Calculated properties

formula	space group	case	method	remark	result
GaN	P63mc	cleavage through a sheet of Al on Ga sites in the (10-10) plane, wurtzite structure, 1.51 Al per nm² or 1 per 4 primitive cells of the plane, neutral cell, cut between atomic planes 1.84 Å apart, with Ga and N outermost on both sides, with Al on the relaxed surface after cleaving	DFT (r2SCAN)	may be a surface state	ionization energy from the highest occupied level of the Al-containing surface 5.79 eV
formation of Ir* and F* from IrF* on the Ir(111) surface with B preadsorbed at an areal density of 23.3 nm⁻²	-	surface cell area 1.03 nm²	r2SCAN+rVV10//rev-vdW-DF2	the same calculation in rev-vdW-DF2 missed its lab check on clean surfaces' barriers; the surface itself rearranges; the search may have missed a lower arrangement of the layer	barrier height from the adsorbed reactant to the transition state 0.87 eV; E<sub>TS</sub> − E(separately adsorbed products) 1.79 eV; transition-state destabilisation relative to the clean surface, both energies referenced to the gas (positive = less stable) -1.79 eV
β-Si3N4(10-10) with 4.5 NH2 and 4.5 NH per nm²	-	etch step (*N)2SiF2 + HF(g) + HF(g) → (*N)SiF3 + *NH + HF(g) (HF breaking the Si-N back bond, with a second HF as the proton's relay; once the site has reacted with 1 HF), 1.32 nm² cell	HSE06-D3(BJ)//r2SCAN+rVV10	-	computed E<sub>g</sub> of the thin slab before reaction, surface states included 4.73 eV; vacuum-referenced highest occupied eigenvalue of the slab prior to the step -5.59 eV; pre-reaction lowest unoccupied energy level of the slab with respect to vacuum -0.86 eV; computed band gap of the thin slab at the transition state, including surface states 4.98 eV; computed electronic band gap of the thin slab model at the end of the step, including surface states, with any evolved gas removed 4.73 eV; highest occupied energy level of the slab relative to vacuum after the reaction step and removal of any gaseous product -5.74 eV
clean Ge(111)-2×2 with adatoms	-	reaction SiCl4(g) → SiCl3* + Cl* (dissociative adsorption; SiCl3 goes to the Ge rest atom and Cl to the Ge adatom) at an adatom and the nearest rest atom (bare Ge and bare Ge), 1.66 nm² cell	rev-vdW-DF2//r2SCAN+rVV10	not checked against measurements	adsorption energy prior to reaction, negative for binding -0.44 eV; reaction energy relative to the separated reactants -1.04 eV
hexagonal lanthanum sesquioxide	P-3m1	Va<sub>O</sub>-Zr<sub>La</sub>, most favourable atomic arrangement for each defect charge	hybrid DFT (HSE06)	not checked against measurements	lowest of the three principal elastic dipole components, charge +1, Fermi level pinned to the VBM (positive = lattice dilation) -5.5 eV; intermediate principal double-force moment of the defect (elastic dipole, positive = expansive), charge +1, Fermi level at the top of the valence band -4.0 eV; largest elastic dipole eigenvalue at charge +1, Fermi energy at the valence-band maximum (positive if the lattice expands) 0.4 eV
amorphous oxide with a metal composition of In:Ga:Zn = 2:3:1	-	O atom (bonded to 1 In, 1 Ga and 1 Zn; 2.85 Å from the defect) at an O vacancy holding two H (charge +2; as one H on metal and a hydroxyl; the missing O was bonded to 2 In and 1 Ga; nearest metals Ga at 1.8 Å, In at 2.1 Å, In at 2.5 Å, Ga at 2.9 Å and Zn at 3.1 Å)	HSE06 on r2SCAN geometries	such values missed their lab check; a learned potential made the glass	¹⁷O QCC (C_Q) 6.20 MHz
argutite (germanium(IV) oxide)	-	Si<sub>Ge</sub>-Ga<sub>Ge</sub>, charge 0, spin 1/2, about Cs symmetry, nucleus: O with 1 Si at 1.83 Å and 2 Ge at 1.92 Å, 2.51 Å from the atom with the most spin, mean of 2 alike	r2SCAN on HSE06 geometries	in a test radical the isotropic part was over 25% off the all-electron value	isotropic ¹⁷O hyperfine constant A<sub>iso</sub> -10.1 MHz; anisotropic part b of the ¹⁷O hyperfine interaction (A∥ = a<sub>iso</sub> + 2b) -11.8 MHz
the aqueous cleavage of the Si-N bond of Si(SiH3)2(NH2)-NHSiH3 (a cluster model of silicon-rich nitride) by water	-	3 further explicit waters, in pure water, associative path	PBE0-D3(BJ)/SMD//B3LYP-D4	this method missed its lab check; ωB97M-V's Si-N barriers are far below those from measured etch rates	Gibbs free energy barrier at 25 °C (largest rise from the reactants or any preceding minimum) 70.7 kJ mol⁻¹; log₁₀(k<sub>TST</sub>/s⁻¹) per bond (pure H₂O, 25 °C) 0.4
perovskite-phase BaTiO<sub>3</sub> with Pb occupying 4 of the Ba sites in 8 formula units	-	one quasirandom arrangement, vanishing stress tensor, sp. gr. P42mc	DD-PBE0 on r2SCAN+rVV10 geometries	not checked against measurements	computed bandgap 3.14 eV
monoclinic gallium sesquioxide	-	O<sub>i</sub>-H<sub>i</sub>, net spin moment: 1 μB for charge 0, 0 μB for charge -1, metastable defect configuration for charge 0	hybrid DFT (HSE06)	one charge is never the lowest (negative U); the carrier changes its orbital on the way; such barriers missed their lab check, and real ones can be far lower	classical electron capture barrier at charge 0 from the configuration coordinate diagram 0.00 eV; Marcus electron-capture barrier, q = 0 0.04 eV
outward diffusive transport of B at the mixed Al–Co termination of CoAl(110)	-	1.5 × 10¹⁴ B atoms/cm², migration from the most favorable site 2.15–4.3 Å deep to the most favorable one no deeper than 2.15 Å	rev-vdW-DF2	not checked against measurements; a whole plane shifted sideways, so it may depend on the slab's size; not the effective barrier, as the route passes a lower minimum that would trap the atom	transition-state energy relative to the initial state, excluding zero-point energy 0.59 eV
WZ AlN(0001) between (0001)-oriented ruthenium plates with no voltage across them	-	8 cation planes thick, hcp Ru strained to fit the film, abrupt single-domain model, with 1/3 N removed for each outermost cation at its top interface, polarized away from the top interface	r2SCAN+rVV10	not checked against measurements	zero-field P<sub>z</sub> of the mid-film structure (layered hexagonal reference) 137.3 μC/cm2; dielectric displacement at the film centre 139.1 μC/cm2; out-of-plane strain ε<sub>zz</sub> in the middle of the film (vs. bulk at the same in-plane lattice constants) 0.2 %; average out-of-plane polar cation–anion displacement in the bulk 0.59 Å